Na5WSbSe2S6 (Pm, #6) by r²SCAN => density 3.31 g/cm³, energy above competing phases 15 meV/atom, cohesive energy 3.51 eV/atom
Zr8Rh7Bi8 (F-43m) by r²SCAN => density 10.01 g/cm³, energy above competing phases 61 meV/atom, cohesive energy 5.17 eV/atom, states at Fermi level 0.46 per eV per atom
Cu3Ta7O19 (P63/m, #176) by r²SCAN => density 8.61 g/cm³, energy above competing phases 20 meV/atom, cohesive energy 6.86 eV/atom
Mg2FeIr2 (I4/mmm, #139) by r²SCAN => density 10.56 g/cm³, energy above competing phases 42 meV/atom, cohesive energy 4.76 eV/atom, states at Fermi level 0.22 per eV per atom
La5Ni2PtGa2Si3BrF (P3m1, #156) by r2SCAN+rVV10 => density 6.71 g/cm³, energy above competing phases 52 meV/atom, cohesive energy 5.30 eV/atom, states at Fermi level 0.43 per eV per atom
AlB2-type MnB2 by r²SCAN => density 5.38 g/cm³, energy above competing phases 3 meV/atom, cohesive energy 5.54 eV/atom, states at Fermi level 0.08 per eV per atom [measured: density 5.34 g/cm³ (hexagonal, theoretical density from lattice)]
CoSbSe (Pbca, #61) by r2SCAN+rVV10 => density 7.95 g/cm³, energy above competing phases 5 meV/atom, cohesive energy 3.82 eV/atom [measured: CoSbSe (marcasite type, Pnnm): density 7.68 g/cm³ (298 K, X-ray density)]
Cs4Ni2Te5S (Pm, #6) by r2SCAN+rVV10 => density 5.04 g/cm³, energy above competing phases 50 meV/atom, cohesive energy 3.19 eV/atom
Mg3Rh4Tl2H (I4/mmm, #139) by GGA-PBEsol => density 9.60 g/cm³, energy above competing phases 70 meV/atom, states at Fermi level 0.41 per eV per atom
Rb6NaLa3Th2O12 (Pnnm, #58) by r²SCAN => density 5.73 g/cm³, energy above competing phases 12 meV/atom, cohesive energy 5.42 eV/atom
Ca3Sn2As2Se2 (P-3m1, #164) by r²SCAN => density 4.67 g/cm³, energy above competing phases 1 meV/atom, cohesive energy 3.99 eV/atom
CsSiAsTe (P-43m, #215) by r²SCAN => density 2.93 g/cm³, energy above competing phases 112 meV/atom, cohesive energy 3.15 eV/atom
Pb4SeS3 (Pm-3m, #221) by r2SCAN+rVV10 => density 7.74 g/cm³, energy above competing phases 10 meV/atom, cohesive energy 3.70 eV/atom
YNiGa (Pnma, #62) by r²SCAN => density 6.75 g/cm³, energy above competing phases -27 meV/atom, cohesive energy 4.53 eV/atom, states at Fermi level 0.60 per eV per atom
Ba2InSbO6 (Fm-3m) by r²SCAN => density 7.08 g/cm³, energy above competing phases -73 meV/atom, cohesive energy 5.02 eV/atom [measured: Ba2InSbO6 (tetragonal): density 7.33 g/cm³]
TiMoAl2Si2 (Pmma, #51) by r²SCAN => density 4.82 g/cm³, energy above competing phases 151 meV/atom, cohesive energy 4.83 eV/atom, states at Fermi level 0.51 per eV per atom
BaCaLuSn2Se (Pmmn) by r2SCAN+rVV10 => density 6.18 g/cm³, energy above competing phases 86 meV/atom, cohesive energy 4.34 eV/atom, states at Fermi level 0.42 per eV per atom
Bi3Sb2Br2F13 (Cc, #9) by r2SCAN+rVV10 => density 6.58 g/cm³, energy above competing phases 20 meV/atom, cohesive energy 3.73 eV/atom
CsRbSc2O4 (P-6m2, #187) by r2SCAN+rVV10 => density 5.08 g/cm³, energy above competing phases 43 meV/atom, cohesive energy 5.62 eV/atom
ThRh2As (Pnma, #62) by r²SCAN => density 11.51 g/cm³, energy above competing phases 52 meV/atom, cohesive energy 5.93 eV/atom, states at Fermi level 0.54 per eV per atom
Th2O3Te (P4/nmm, #129) by r2SCAN+rVV10 => density 9.36 g/cm³, cohesive energy 7.54 eV/atom
NiAl2O4 (Pnma, #62) by r2SCAN+U => density 4.32 g/cm³, energy above competing phases 94 meV/atom [measured: NiAl2O4 (spinel, Fd-3m): density 4.52 g/cm³ (X-ray density)]
CmAs (Fm-3m, #225) by r²SCAN => density 10.21 g/cm³, cohesive energy 4.94 eV/atom, states at Fermi level 0.072 per eV per atom
Y3Zr2Pt3 (P63/mcm, #193) by r²SCAN => density 9.63 g/cm³, energy above competing phases 52 meV/atom, cohesive energy 6.11 eV/atom, states at Fermi level 1.04 per eV per atom